Computed values

Crystal & Space group & System & Method & Result \\
\hline
Pb$_{2}$CGe & P6$_{3}$mc & +3.6% uniaxial strain along [1-100], other dimensions held & PBE & calculated VBM–CBM gap 0.00 eV \\
MoWO$_{2}$S$_{2}$ & P$\bar{6}$m2 & at 4 GPa & PBE+D3(BJ) & N(E) within ~0.2 eV of E$_{F}$ 0.112 states/eV per atom \\